First-principles data

Crystal  Space group  Method  Modulus of rigidity [GPa]  Elastic modulus [GPa]
AlCr2Si3  P4mm  r2SCAN  130  316
tetratitanium heptoxide  P1  r2SCAN+U  81  213
Nb2ReB2  P4/mbm  PBEsol  202  497
ZnNaP  P4/nmm  r2SCAN  30  75
tungsten phosphide  P42mc  r2SCAN  145  367
Bi2Ac  P-1  r2SCAN+rVV10  21  55
InGeS  P3m1  r2SCAN+rVV10  17  43
FeMo8Ta  P4/m  r2SCAN  114  296
Sc2Nd2BaLi2Te6  R-3m  r2SCAN  22  57
In2IrLi  Fm-3m  r2SCAN+rVV10  45  120
α-P3N5  C2/c  r2SCAN  93  231
PtIrBa6  R3  r2SCAN  5  13
Be4SeO7  P63mc  r2SCAN  136  334
PtPdSi  P-62m  r2SCAN  55  152
MgGe2O5  Pnma  r2SCAN  43  106
Be2Li3NaF8  Pmma  r2SCAN  26  67